Calculated properties

Compound	Symmetry	Case	Functional	Remark	Result
cubic boron nitride	-	tungsten replacing boron (W_{B}), charge state q = 0, spin S = 1/2	HSE06 (partly with r²SCAN force constants) + T-matrix	not checked against measurements; leaves out scattering by the defect's spin or reorientation; from a small supercell, whose images affect the defect strongly; the force constants are rough	frequency of resonant phonon scattering 2.5 THz
aqueous reaction Si(NH₂)F₂-N(SiH₃)₂ + F⁻ (Si–N cleavage, SiN_x cluster model)	-	extra explicit waters: 3, etchant: 1 M, mechanism: associative	PBE0-D3(BJ)/SMD//B3LYP-D4	this method missed its lab check; probably overstates the barrier, as another protonated group would leave first; ωB97M-V's Si-N barriers are far below those from measured etch rates	Gibbs free energy of activation ΔG‡ at 25 °C for the greatest climb from the reactants or any previously reached minimum 64.9 kJ mol⁻¹; log10(k_Eyring/s⁻¹) per bond at 25 °C with 1 mol/L etchant 1.4
Ga-Zn-O in the amorphous phase (Ga:Zn at. ratio 1:1)	-	Ga atom (neighbours O at 1.83, 1.83 and 1.86 Å; nearest metal Ga at 2.83 Å; 4.89 Å from the defect) with the most spin in its sphere at an O vacancy holding one H (charge 0; as H on metal; the missing O was bonded to 2 Ga and 1 Zn; nearest metals Zn at 1.9 Å, Ga at 1.9 Å, Ga at 2.3 Å, Zn at 3.3 Å and Ga at 3.3 Å)	DFT (r2SCAN)	a learned potential made the glass; this form is never the stable one in HSE06	s-orbital spin population in the atom's PAW sphere 0.054 electrons; on-site p spin magnetisation within the PAW radius 0.091 electrons; d component of the site-projected spin magnetisation (PAW sphere) 0.012 electrons
a-In–Ga–Zn–O with cation ratio In:Ga:Zn = 2:1:3	-	In atom (bonded to 5 O at 2.05 to 2.35 Å) (the lower in coupling of 2 such), quenched, defect-free, sample ID 2	HSE06 on r²SCAN geometries	such values missed their lab check, which had only other elements; a learned potential made the glass; the sign means little, as η is near 1	¹¹⁵In NQCC (C_Q) -319 MHz
Mo growth on Mo(110) by thermal ALD, half-cycle A: MoCl₄, half-cycle B: HCOOH	-	doses: 10 Pa for 2 s then 100 Pa for 10 s, with 5 s purges	a mean-field microkinetic model on RPBE//rev-vdW-DF2 (worse than guessing on published processes)	this model missed its lab check; no growth of Mo; that may be false, as this functional puts deposition too far uphill	net Mo deposition per ALD cycle at 100 °C 0.00 atoms/nm²; net Mo deposition per ALD cycle at 200 °C 0.00 atoms/nm²; net Mo deposition per ALD cycle at 300 °C -0.016 atoms/nm²
gaseous GaH3(SMe2)	-	-	PBE0-D3(BJ)	-	dipole moment 4.32 D; orbital energy of the HOMO -7.64 eV; calculated ε_LUMO − ε_HOMO 7.25 eV; zero-point correction 256.6 kJ mol⁻¹; standard molar entropy at 298 K 369 J/(mol K); harmonic wavenumber of the most intense infrared absorption 1940 1/cm
CuAl2	I4/mcm	Cl migration by the interstitial mechanism, in the fastest direction, along [001], under 1 bar each of HCl and H2, as if the solution stayed dilute and no compound formed	r²SCAN+rVV10 + harmonic transition-state theory on rescaled r²SCAN geometries and vibrations	not checked against measurements	log10 permeability in atoms/(m·s) at 100 °C -26.0; log10 permeability in atoms/(m·s) at 400 °C -6.7; log10 permeability in atoms/(m·s) at 800 °C 2.3
In-Ga-O in the amorphous phase (In:Ga at. ratio 2:1)	-	In atom (neighbours O at 2.12, 2.13, 2.17 and 2.26 Å; nearest metal In at 3.26 Å; 1.82 Å from the defect) with the most spin in its sphere at an O vacancy (charge +1; the missing O was bonded to 2 In and 1 Ga; nearest metals In at 1.8 Å, In at 2.1 Å, Ga at 2.6 Å, Ga at 3.2 Å and Ga at 3.4 Å)	DFT (r2SCAN)	a learned potential made the glass; this form is never the stable one in HSE06	s-orbital spin population in the atom's PAW sphere 0.135 electrons; on-site p spin magnetisation within the PAW radius 0.095 electrons; d component of the site-projected spin magnetisation (PAW sphere) 0.002 electrons
ferroelectric orthorhombic hafnium oxide	-	diffusion of interstitial silver, path: the lowest for long-range travel along one line, charge +1	DFT (r2SCAN)	a rival form or path lies close; it may have changed its form; not checked against measurements	diffusion barrier at -2% equibiaxial strain in the (001) plane 1.556 eV
organosilicate glass (SiCOH) with one methyl group to three Si (modelled as Si30C10O55H30)	-	reaction Si-CH3 + H2O → Si-OH + CH4 of one molecule with one Si-CH3 bond, at one 1.83 Å bond picked as typical, with the attacked Si bonded to 3 O and 1 C, and the leaving C to 3 H and 1 Si at angles of 110°, 111° and 111° to the bond, with the molecule beside it, before it reacts	r²SCAN+rVV10	the glass is a bond-switching model	partial charge of the attacked silicon from Bader analysis 3.15 e; Bader charge of the leaving carbon -0.78 e; partial charge (Bader) on the molecule's O -1.23 e; Bader effective charge of the H atom that undergoes transfer 0.60 e
clean (010)-oriented NiSi surface (Pnma convention, b shorter than a and c)	-	Cl atom (bonded to Si of the surface; Cl-surface Si 2.18 Å) of reacted GeCl4 (split into Cl3Ge (on Ni and Si) and Cl (on Si)), coverage 0.89 × 10¹⁴ cm⁻²	RPBE ΔSCF on r²SCAN+rVV10 geometries	its lab check passed, but had no case like this; the thin slab distorts; the surface is metastable, as it has a lower form; other products may be lower	BE(Cl 2p3/2) relative to the Fermi edge with single-line experimental calibration 199.03 eV
cubic tungsten	Im3̄m	titanium on a lattice site (Ti_{W})	DFT (r2SCAN)	-	net Bader charge of titanium 1.28 e; local magnetic moment on Ti 0.0 μ_B; relaxation volume -0.2 Å^3; d_min(Ti-W) 2.75 Å
a vacancy of Se beside a vacancy of Se in the same plane in free-standing monolayer 1T-HfSe2	-	-	rev-vdW-DF2	a shallow level, mostly set by the cell's size; depends on the cell's size; such values missed their lab check	(+1/0) thermodynamic transition level above the valence band edge 0.38 eV; (+1/0) thermodynamic transition level below the conduction band edge 0.19 eV; Fermi-level position of the +1/0 charge-state transition, with the vacuum level as zero -5.32 eV
Ru2Si	Pnma	Ru vacancy	PBEsol + transition-state theory with r²SCAN vibrations	the same calculation in r2SCAN missed its lab check on diffusion in compounds	log10(D_defect,c / cm² s⁻¹) at 300 °C -19.3
amorphous InGaZnO₄ (a-InGaZnO₄)	-	Zn atom (bonded to 4 O; 2.52 Å from the defect) at interstitial H (charge -1; as H on metal; nearest metals Zn at 1.6 Å, In at 2.0 Å, Zn at 2.5 Å, Zn at 2.5 Å and Ga at 3.0 Å)	DFT (r2SCAN)	such values missed their lab check; a learned potential made the glass; usually not the lowest form at this charge	⁶⁷Zn quadrupole coupling C_Q (eQV_zz/h) -15.8 MHz; η (EFG) 0.55
amorphous In-Ga-Zn oxide (In:Ga:Zn = 1:1:4)	-	In atom (neighbours O at 2.11, 2.12, 2.13, 2.25 and 2.25 Å; nearest metal Ga at 3.25 Å; 4.98 Å from the defect) at an O vacancy (charge +1; the missing O was bonded to 4 Zn; nearest metals Zn at 1.9 Å, Zn at 1.9 Å, Zn at 2.7 Å, Zn at 2.7 Å and Zn at 3.4 Å)	HSE06 on r²SCAN geometries	a learned potential made the glass; it may ionize in a larger cell; this form is never the stable one in HSE06	s-orbital spin population in the atom's PAW sphere 0.003 electrons; on-site p spin magnetisation within the PAW radius 0.002 electrons; d component of the site-projected spin magnetisation (PAW sphere) 0.000 electrons
gaseous GaCl(NH3)	-	name: amminechlorogallium	ωB97M-V//ωB97X-D3(BJ)	not checked against measurements; the ion is at best metastable	VDE (fragmented anion, loosely held together) 0.45 eV
free pair of neutral krypton and hafnium atoms	-	zero of energy at infinitely separated atoms, lowest electronic state obtained	scalar-relativistic ωB97M-V	not checked against measurements; lacks spin-orbit coupling, which matters here	two-body interaction energy at 1.1 Å separation 143.6 eV; two-body interaction energy at 1.2 Å separation 96.35 eV; two-body interaction energy at 1.3 Å separation 65.07 eV; two-body interaction energy at 1.4 Å separation 44.56 eV; two-body interaction energy at 1.5 Å separation 30.81 eV; two-body interaction energy at 1.6 Å separation 21.44 eV
β-gallium oxide	-	carbon replacing oxygen (C_{O}), charge +3, spin 1/2, on the O site with 3 Ga at a mean 1.91 Å, about C1 symmetry, nucleus: Ga with 5 O at 1.90 to 2.01 Å, 3.41 Å from the atom with the most spin	hybrid DFT (HSE06)	this charge is never the stable one; the isotropic part lacks core polarization	A_iso(⁶⁹Ga) 17.1 MHz; ⁶⁹Ga anisotropic hyperfine parameter b (A∥ = a + 2b) 1.65 MHz
a-SiO₂ (4.1 OH/nm²)	-	reaction O-H* + MoO2Br2 → O-MoO2Br* + HBr, cell footprint 1.45 nm²	r²SCAN+rVV10	one patch of a glass that a learned potential made; the slab has a lower form	d_TS(H–Br) of the bond formed in the reaction 1.75 Å; d_TS(Mo–O) of the bond formed in the reaction 2.05 Å; O–H separation at the saddle point for the bond that breaks 1.15 Å; Mo–Br separation at the saddle point for the bond that breaks 3.64 Å; lower bound on the saddle-point imaginary frequency 38 1/cm; zero-point vibrational energy (ZPVE) correction to the transition-state energy vs separated reactants -0.10 eV
Ga-Zn-O in the amorphous phase (Ga:Zn at. ratio 1:5)	-	O atom (neighbours Zn at 1.93 Å (which has 3 O), Zn at 1.95 Å (4 O), Zn at 2.00 Å (4 O), Zn at 2.14 Å (5 O); 3.65 Å from the defect) at an O vacancy (charge +1; the missing O was bonded to 5 Zn; nearest metals Zn at 2.2 Å, Zn at 2.2 Å, Zn at 2.3 Å, Zn at 2.4 Å and Zn at 2.7 Å)	LAK on r²SCAN geometries	not checked against measurements; a learned potential made the glass; it may ionize in a larger cell; this form is never the stable one in HSE06	¹⁷O Fermi contact term -39.3 MHz; ¹⁷O HFC tensor principal value of least magnitude -31.2 MHz; principal ¹⁷O HFCC (middle in magnitude) -31.4 MHz; principal value of A(¹⁷O) with the largest magnitude -55.2 MHz
beta-silicon nitride	-	magnesium replacing silicon (Mg_{Si}), q = -2, defect density 1×10²⁰ cm⁻³, RTA at 300 K, without phonon-carrier scattering	HSE06 (partly with r²SCAN force constants) + T-matrix and Boltzmann transport	the same calculation in r2SCAN missed its lab check on dopants that give free carriers; the defect's scattering is probably a little low; this method makes the pure crystal's conductivity far too high	frequency up to which the spectral thermal conductivity integrates to 50% of κ_lat 3.4 THz; cutoff phonon mean free path for 50% accumulation of κ_lat 450 nm
the gas-phase dissociation TaF4(NHtBu) → TaF3(NHtBu) + F	-	-	ωB97M-V//ωB97X-D3(BJ)	not checked against measurements	dissociation energy at 0 K 6.14 eV
Σ9 (111)/(-1-15)[1-10] asymmetric tilt grain boundary in CsCl-type IrAl	-	-	PBEsol + Landauer transport	the same calculation in r2SCAN missed its lab check on pure metals' clean boundaries; may not be converged	ASR (area-specific resistance) 12.1 fΩ m²; mean electron reflectivity seen from the (111) grain 79.8 %; mean electron reflectivity seen from the (1̄1̄5) grain 80.2 %; Landauer conductance divided by cross-sectional area 0.06600 ×10¹⁵ S/m²